Sr2ScGaO5 (space group Ima2) by r2SCAN with HSE06 band edges => p type limit above valence band 0.59 eV, n type limit below conduction band 0.69 eV
BaSr2MgSi2O8 (space group P-3m1) by r2SCAN with HSE06 band edges (remark: only lower bounds) => p type limit above valence band 0.71 eV, n type limit below conduction band 1.39 eV
WMoSe4 (space group P-6m2) by r2SCAN+rVV10 with HSE06 band edges (remark: only lower bounds) => p type limit above valence band -1.35 eV, n type limit below conduction band -0.98 eV
CsHoCdTe3 (space group Cmcm) by r2SCAN+rVV10 with HSE06 band edges => p type limit above valence band -0.31 eV, n type limit below conduction band 0.44 eV
MgBe2S3 (space group Cc) by r2SCAN with HSE06 band edges => p type limit above valence band 0.06 eV, n type limit below conduction band 0.20 eV
BaAg2SnSeS3 (space group P1) by r2SCAN+rVV10 with HSE06 band edges => p type limit above valence band -0.87 eV, n type limit below conduction band 0.69 eV
Mg2ZnO3 (space group P-3m1) by r2SCAN with HSE06 band edges => p type limit above valence band 0.54 eV, n type limit below conduction band 1.03 eV
orthorhombic-I ZrO2 by r2SCAN with HSE06 band edges => p type limit above valence band 1.16 eV
Ca3VN3 (space group Cmcm) by r2SCAN with HSE06 band edges => p type limit above valence band -0.15 eV, n type limit below conduction band -0.54 eV
SrLu2O4 (space group Pnma) by r2SCAN with HSE06 band edges => p type limit above valence band 0.38 eV, n type limit below conduction band 0.26 eV
NdEr3S6 (space group P21/m) by r2SCAN with HSE06 band edges => p type limit above valence band -0.11 eV, n type limit below conduction band -0.83 eV
AgCuO2 (space group C2/m) by r2SCAN with HSE06 band edges => p type limit above valence band -1.05 eV, n type limit below conduction band -0.69 eV